Computed values

SevenNet-l3i5 (machine-learned potential) run on C3 S2 Se1 Y6 in C2/m finished: B0 = 104 GPa